formula  symmetry  method  r2SCAN gap without the coupling [eV]
Pb4Sn2Sb2O13  Imm2  r²SCAN  1.74